[HSE06-D3(BJ)//r²SCAN+rVV10] amorphous SiO2 with 4.1 OH/nm², bis(cyclopentadienyl)cobalt adsorbed, lateral cell area: 1.45 nm² (remark: not checked against measurements; one patch of a glass that a learned potential made; the slab has a lower form): adsorption energy for molecular (undissociated) adsorption, negative if favourable = -0.98 eV